{"compound": "GaAs", "system": "Ga-site Au (AuGa), charge +1, spin 3/2, about C3v symmetry, nucleus: Ga with 4 As at 2.45 to 2.47 Å, 4.04 Å from the atom with the most spin, mean of 3 alike", "method": "r²SCAN on HSE06 geometries", "remark": "the ground state is unsure", "N↑ − N↓ in the atom's Voronoi cell [electrons]": 0.018}